DFT results

monoclinic SiGe5N8 (Pm, #6), +1.6% (001) biaxial strain / r²SCAN / maximum first-shell bond length around silicon 1.800 Å / relative change in the (001) interplanar spacing -1.300 %
hexagonal K2CdZnP2 (P-6m2, #187), at the lattice parameters of K2CdZnAs2 / rVV10 / computed band gap 0.00 eV
monoclinic Ta3VO10 (Pm, #6) / GGA-PBE / density 6.510 g/cm³ / average nearest-neighbour interatomic distance 1.857 Å / lattice constant a 3.928 Å / unit-cell edge length b 3.817 Å / c-axis length 12.82 Å / β (conventional cell) 90.09 deg
monoclinic hafnium oxide (P2_1/c, #14), +3% [010] uniaxial strain / GGA-PBE / strain energy 8.529 meV/atom / tension-positive uniaxial stress 8.132 GPa